Simulation summary

Carbon on the gallium sublattice at the As-core 90° Shockley partial dislocation in gallium arsenide GaAs [F-43m, No. 216] (Burgers vector 1/6⟨112⟩, line along ⟨110⟩, glide plane (111), core structure: glide set, with the double-period reconstruction, one defect per 16.0 Å of line) was studied in HSE06 on r²SCAN geometries (remark: the same calculation in r2SCAN missed its lab check in Si; the core shifts or is rebuilt, so it depends on the defects' spacing; includes the potential of a charged line, which depends on the cell), where its defect–dislocation binding energy at midgap EF, q = -1 at the core and q = +1 in the bulk, positive for attraction equals 0.76 eV, its binding energy to the dislocation in charge state +1 (positive = attractive) equals 0.44 eV and its binding energy to the dislocation in charge state -1 (positive = attractive) equals 1.80 eV.